Computed values

Formula	Symmetry	Case	Method	Remark	Result	experimental value
Sb₂O₃ (antimony sesquioxide)	Fd3̄m	(331) face	DFT-r2SCAN	-	surface energy γ 0.11 J/m²	-
Al₄Ti₂C₅	R3̄m	-	DFT-r2SCAN	-	shear modulus of elasticity 132 GPa; Young's modulus E 324 GPa	-
NbZnF₆	P1̄	-	DFT-r2SCAN	the magnetic order is undecided	largest atom-resolved magnetic moment 0.48 Bohr magnetons	-
nevskite (bismuth monoselenide)	-	-	r2SCAN+rVV10	-	formation energy per atom -0.36 eV atom⁻¹	formation enthalpy -46.1 kJ/mol, or -0.2389 eV/atom (298.15 K)
GdB₂C	P4₂/mbc	-	DFT-r2SCAN	-	theoretical density 7.16 g/cm³; ΔE vs. competing phases 13 meV per atom; cohesive energy 6.54 eV atom⁻¹; total density of states (TDOS) at EF 0.13 per eV per atom	-
CuAuTa2Se5	P21/m	no spin	r2SCAN+rVV10	-	calculated band-gap energy 0.00 eV	-
Fe₉O₁₀	P1̄	-	spin-polarised G₀W₀@HSE06	-	E(lowest unoccupied d) − E_CBM (G₀W₀/HSE06) 0.00 eV	-
CoFeLu₂C₂	P4₂/mcm	-	DFT-r2SCAN	-	net spin moment 0.00 Bohr magnetons per atom	-
LiInTe2	Pna21	-	DFT-HSE06	-	calculated band-gap energy 2.35 eV	LiInTe2 (tetragonal, I-42d): band gap 1.5 eV (direct)
Ir₂MnB	P6̄m2	-	DFT-r2SCAN	-	net spin moment 0.00 Bohr magnetons per atom	-
WTaZr₃N₃ (001) surface	P4/nmm	-	DFT-r2SCAN	-	surface energy γ 1.50 J/m²	-
Nb₂SiO₄	Fd3̄m	-	DFT-r2SCAN	-	theoretical density 6.12 g/cm³; ΔE vs. competing phases 263 meV per atom; cohesive energy 6.44 eV atom⁻¹; total density of states (TDOS) at EF 0.22 per eV per atom	-
NiCoSe4	P21/c	-	DFT-r2SCAN	-	volume per atom 17.6 Å3/atom	-
NbScN₂	P6₃/mmc	spin-paired calculation	DFT-r2SCAN	-	formation energy per atom -1.87 eV atom⁻¹	-
La5YGe4	P1	-	DFT-r2SCAN	-	formation energy per atom -0.88 eV atom⁻¹	-
SrBa₂Ge₂	P2₁/c	-	DFT-r2SCAN	-	theoretical density 4.71 g/cm³; ΔE vs. competing phases 24 meV per atom; cohesive energy 3.39 eV atom⁻¹; total density of states (TDOS) at EF 0.51 per eV per atom	-
BiGaZrO5	Pnma	-	the learned potential PET-MAD, at its own relaxed structure and not DFT's	-	volume after relaxation with a machine learning potential 13.00 Å3/atom; MLIP formation energy (MLIP-relaxed structures) -2.378 eV atom⁻¹; MLIP energy above competing phases (MLIP-relaxed structures) 94 meV per atom	-
Cr₂Fe₂O₉	C2/m	-	r2SCAN+U+rVV10	-	largest atom-resolved magnetic moment 3.64 Bohr magnetons; saturation magnetic polarisation Js 0.00 T; energy advantage of parallel spin alignment over the best alternative arrangement -188 meV per magnetic atom	-
PdBiLaS₅	P2₁	-	r2SCAN+rVV10	-	calculated direct band gap 0.80 eV	-
V₂Fe₄SrO₁₂	R3m	-	r2SCANh	-	largest atom-resolved magnetic moment 3.83 Bohr magnetons; saturation magnetic polarisation Js 0.00 T; energy advantage of parallel spin alignment over the best alternative arrangement -203 meV per magnetic atom	-
Ti₂ZrC	R3̄m	-	DFT-r2SCAN	-	theoretical density 5.29 g/cm³; ΔE vs. competing phases 44 meV per atom; cohesive energy 6.19 eV atom⁻¹; total density of states (TDOS) at EF 0.58 per eV per atom	-
ZnMn2WO6	R3	-	r2SCAN+U+rVV10	-	formation energy per atom -2.06 eV atom⁻¹	-
GaLa₃P₄	Pnma	-	r2SCAN+rVV10	-	formation energy per atom -1.41 eV atom⁻¹	-
Zn₃CuRuNi (001) surface	Amm2	spin-paired calculation	DFT-r2SCAN	-	surface energy γ 1.74 J/m²	-